Computed values

| Formula | Space group | Theory | Remark | ΔEf [eV/atom] |
|---|---|---|---|---|
| trigonal TaCr3Al2C2 | #156 | AM05 | - | -0.24 |
| orthorhombic Ti2CoAl3 | #65 | SOGGA11 | - | -0.38 |
| hexagonal Hf4GaGeSi2 | #187 | PET-MAD-S 1.6 (machine-learned potential) | - | -0.50 |
| KInBiH | P3m1 | r²SCAN | - | -0.33 |
| trigonal CsScMnI6 | #149 | MS1 | doubtful: it includes the strain energy of another functional's geometry | -1.29 |
| monoclinic Pb5HgO6 | #12 | r²SCAN | - | -0.95 |
| trigonal Sc2CuGa3 | #156 | AM05 | - | -0.60 |
| CaLaIr4As4 | P4/mmm | vdW-DF-cx | doubtful: it includes the strain energy of another functional's geometry | -0.52 |
| orthorhombic VMoPt4 | #47 | r²SCAN | - | -0.49 |
| trigonal Ga3Al5N7As | #156 | GGA-PBEsol | - | -0.91 |
| monoclinic K2YAsO4 | #10 | GGA-PBEsol | - | -2.02 |
| monoclinic VTa5C6 | #12 | PET-MAD-S 1.6 (machine-learned potential) | - | -0.71 |